Calculated properties

the reaction Sc(C2H4)Cl2* → ScCl2* + C2H4* on Al3Sc(111) was studied in non-spin-polarized r²SCAN+rVV10//rev-vdW-DF2 in VASP (remark: the same calculation in rev-vdW-DF2 missed its lab check; these minima needn't be the lowest), where its Ea,fwd (from the adjacent pre-TS minimum) equals 0.409 eV and its reverse activation barrier from the local minimum immediately after the transition state equals 0.029 eV.

the reaction dmap* → CH3N(CH2)CH2CH(CH3)O* + H* on δ-Ni2Si(100) (dmap: 1-dimethylamino-2-propoxide) was studied in non-spin-polarized r²SCAN+rVV10//rev-vdW-DF2 in VASP (remark: the same calculation in rev-vdW-DF2 missed its lab check; these minima needn't be the lowest), where its Ea,fwd (from the adjacent pre-TS minimum) equals 1.084 eV and its reverse activation barrier from the local minimum immediately after the transition state equals 0.274 eV.

the reaction cyclo[CH2CH2CH2CH2CH]* → cyclo[CH2CH2CH2CHCH]* + H* on NiSi(111) was studied in non-spin-polarized r²SCAN+rVV10//rev-vdW-DF2 in VASP (remark: the same calculation in rev-vdW-DF2 missed its lab check; these minima needn't be the lowest), where its Ea,fwd (from the adjacent pre-TS minimum) equals 1.336 eV and its reverse activation barrier from the local minimum immediately after the transition state equals 0.191 eV.

the reaction CH2CH* + O* → C2H2* + OH* on Ru(10-15) was studied in non-spin-polarized r²SCAN+rVV10//rev-vdW-DF2 in VASP (remark: the same calculation in rev-vdW-DF2 missed its lab check; these minima needn't be the lowest), where its Ea,fwd (from the adjacent pre-TS minimum) equals 0.734 eV and its reverse activation barrier from the local minimum immediately after the transition state equals 0.329 eV.